First-principles data

## AlHfN2 (#123)
r²SCAN results
D_calc: 9.27 g/cm3
E_hull (compound itself excluded from the hull): 474 meV per atom
crystal binding energy relative to isolated atoms: 6.18 eV/atom
density of states at the Fermi energy: 0.20 per eV per atom

## Cs2Ca2TeO6 (#12)
diffusion Monte Carlo on cohesion (with LDA's fixed nodes) results
diffusion Monte Carlo cohesive energy: 4.25 eV/atom

## Ba2NF (#166)
diffusion Monte Carlo on cohesion (with LDA's fixed nodes, against r2SCAN+rVV10) results
change in cohesive energy on going from DFT to diffusion QMC: -0.25 eV/atom

## orthorhombic Ni3Sb
r²SCAN results
E_form: -0.10 eV/atom
measured: formation enthalpy -75.3 kJ/mol, or -0.195 eV/atom (δ)